DFT results

| Formula | Case | Theory | Remark | -1/-2 trap level above the valence band edge of amorphous InGaZnO4 [eV] |
|---|---|---|---|---|
| Ga vacancy near the interface of amorphous SiO2 on amorphous InGaZnO4 (model 2) | 2.4 Å into the amorphous InGaZnO4 from interface 1 | HISS | one site in one model; a metastable level in HSE06; the glass itself may hold the carrier; the defect moves or rebonds away from this site; includes a wider rearrangement of the stack; the same calculation in HSE06 missed its lab check | 2.95 |